Simulation summary

When ZrSnTe10 in #38 is calculated with LDA, the electronic DOS in a window of about ±0.4 eV centered on the Fermi energy is 0.424 states/eV per atom. We ran r²SCAN on a substitutional gold impurity at the mercury site (Au_Hg) in HgZn2S2Se in #156 (1 in 4) and found that its ΔE_sub is 1.14 eV. We ran r²SCAN+D4 on a substitutional selenium impurity at the sulfur site (Se_S) (site 2 of 3) in InGaS3 in #169 (1 in 18) (remark: doubtful: it includes the strain energy of another functional's geometry) and found that its ΔE_sub is 0.29 eV. We ran GGA-PBEsol on Mo2Ru3Ni in #156 and found that its lowest ω_opt(Γ) (< 0 if imaginary) is 66.95 cm-1. We ran r²SCAN on a (1 0 1)-oriented Co2PtNi2Al5 surface in #123 (5.5 Å film) (remark: doubtful) and found that its surface energy σ is 2.19 J m-2. We ran HSE on a (0 0 1)-oriented CuSn2 surface in #62 (5.9 Å film) and found that its calculated E_gap is 0.00 eV. When Si substituting for Ga (site 2 of 2) in Ag12Ga3Sn in P4/mmm (1 in 6) is calculated with GGA-PBEsol (remark: doubtful: the k-mesh, or the interpolation on it, may be too coarse), the electronic DOS in a window of about ±0.4 eV centered on the Fermi energy is 0.336 states/eV per atom. We ran r²SCAN on Sr3ScTa2O9 in #164 and found that its a is 5.717 Å and its c-axis lattice parameter is 7.003 Å. We ran HSE on U2TlSe6 in #71 and found that its magnetization M is 0.49 μB/atom. We ran PET-OMat-S (machine-learned potential) on the (010) surface of BaRu2Ge2 in Fddd (15.7 Å film) and found that its surface energy σ is 1.27 J m-2. We ran GGA-PBEsol on a substitutional scandium impurity at the titanium site (Sc_Ti) in TiNi2ZnAl4 in #139 (1 in 4) (remark: doubtful: it relaxed to a cell whose proportions differ from the given one's by over 8%) and found that its ΔE_sub is 0.10 eV. When TiFeP in #189 is calculated with HSE (remark: doubtful: it includes the strain energy of another functional's geometry), the formation energy per atom is -0.69 eV per atom.